{"formula": "HgCdBe2S4", "sg": "I-42m", "xc": "r2SCAN", "r2SCAN-calculated ε_inf": 5.99}
{"formula": "Ru3Si7", "sg": "Im-3m", "xc": "PBEsol", "volume per atom [A^3/atom]": 14.5}
{"formula": "GdHI2", "sg": "P6_3/mmc", "xc": "r2SCAN+rVV10", "remark": "the magnetic order is undecided", "maximum local magnetic moment [μB]": 6.90, "volume magnetization μ0M [T]": 0.00, "energy of the lowest non-ferromagnetic order relative to the ferromagnetic state [meV per magnetic atom]": -2}
{"formula": "Zr3TaCo8", "sg": "R3m", "xc": "r2SCAN", "incompressibility [GPa]": 181}
{"formula": "Tm3PbC", "sg": "Pm-3m", "case": "(100) slab", "xc": "r2SCAN", "γ_surf [J/m^2]": 1.06}
{"formula": "LuHgIn", "sg": "P-62m", "xc": "r2SCAN", "volume per atom [A^3/atom]": 23.6}
{"formula": "Y3GaC", "sg": "Pm-3m", "xc": "r2SCAN", "total magnetic moment per atom [μ_B/atom]": 0.00}
{"formula": "Y2HfS5", "sg": "Pnma", "xc": "HSE06", "calculated E_gap [eV]": 2.03}